Computed values

r2SCAN on r2SCAN+rVV10 geometries run on clean (110)-oriented InP surface, I atom (in H2ISi; bonded to Si, and to In of the surface) of reacted SiH2I2 (split into H2ISi (on In and P) and I (on In)), at a coverage of 0.68/nm² (remark: other products may be lower) finished: ground-state Bader charge of I = -0.50 e, Bader charge of I with the core hole (hole charge included) = 0.09 e, Bader electron gain ΔN of the adsorbate in response to core ionization (overestimates the transferred charge) = 0.34